First-principles data

Ga on Al's site next to Zn on Al's site in α-Al2O3 (R-3c) (charge +1, spin 1, about C1 symmetry, nucleus: O with 3 Al at 1.87 to 1.96 Å and 1 Zn at 1.92 Å, 2.76 Å from the atom with the most spin) was studied in HSE (remark: HSE06, which gave the structure, may spread the hole too far), where its ¹⁷O hyperfine coupling (Axx + Ayy + Azz)/3 equals -11.3 MHz, its ¹⁷O anisotropic hfi parameter (A∥ − a)/2 equals -14.1 MHz, its electric quadrupole interaction constant eQV_zz/h of O-17 equals -4.54 MHz, its nuclear quadrupole coupling asymmetry η equals 0.73, its ∫(ρ↑ − ρ↓) dV over the atom's Voronoi cell equals 0.166 electrons and its l = 0 projected spin population in the atom's PAW sphere equals 0.004 electrons. Within r²SCAN on HSE06 geometries, Si_Hf-Mg_Hf in HfO4Zr (Pc) (polar orthorhombic phase, Hf and Zr in alternate (001) planes, charge -1, spin 1/2, about C1 symmetry, nucleus: O with 2 Hf at 2.08 to 2.15 Å, 1 Zr at 2.20 Å and 1 O at 2.34 Å, 2.34 Å from the atom with the most spin) (remark: this charge is never the stable one; in a test radical the isotropic part was over 25% off the all-electron value) is found to have a ¹⁷O hyperfine coupling (Axx + Ayy + Azz)/3 of -50.9 MHz and a ¹⁷O anisotropic hfi parameter (A∥ − a)/2 of -39.0 MHz.